Compound & Symmetry & Functional & Result \\
\hline
V12NiGa3 & Pmmm & r2SCAN & electric field gradient V$_{zz}$ at Ni -0.78 ×10²¹ V/m²; Ni quadrupolar asymmetry parameter η$_Q$ 0.02; Ni quadrupolar coupling magnitude 3.07 MHz; highest pure quadrupole resonance frequency of nickel 1.54 MHz \\
monoclinic Rb$_5$AtCl$_4$ & C2/m, #12 & r2SCAN+rVV10 & mean atomic volume 38.1 Å3/atom \\